compound & symmetry & method & remark & result \\
\hline
Zr$_{2}$TiCu & #131 & MS-B86bl & doubtful: it includes the strain energy of another functional's geometry & E$_{form}$ 0.02 eV atom⁻¹ \\
AuSn$_{2}$ & #58 & BEEF-vdW & doubtful: it relaxed to a cell whose proportions differ from the given one's by over 8%; without LO-TO splitting & maximum zone-center phonon frequency (no LO-TO splitting) 144 cm⁻¹ \\
Ba$_{2}$ScLiO$_{4}$ & #123 & MACE-MPA-0 (machine-learned potential) & - & E$_{form}$ -2.77 eV atom⁻¹ \\
LiZrRuBi & #216 & PBEsol & - & atomic volume 17.1 Å3/atom \\